{"formula": "Cd4Zn3SeTe6", "sg": "R3m", "case": "Bi substituting for Te (site 3 of 6), 1 in 18", "xc": "SOGGA", "remark": "doubtful: the moment doesn't fit the electron count, so bands are partly filled on this k-mesh", "net spin magnetization integrated over the cell [Bohr magnetons]": 0.556, "max. atomic spin moment ms [Bohr magnetons]": 0.118}
{"formula": "ordered Hf0.5Zr0.5S2", "sg": "C2/c", "xc": "r2SCAN+D3(BJ)", "calculated width of the largest electronic gap close to EF [eV]": 1.237, "calculated HOMO-LUMO energy gap ΔEHL [eV]": 1.237}
{"formula": "YSc3O6", "sg": "Pmn21", "xc": "DFT (r2SCAN)", "E_form [eV atom⁻¹]": -3.68}
{"formula": "MoRh7", "sg": "Fm-3m", "case": "neutral Mo vacancy, 32-atom cell, Mo-rich", "xc": "DFT-PBEsol", "E_form [eV]": 1.70}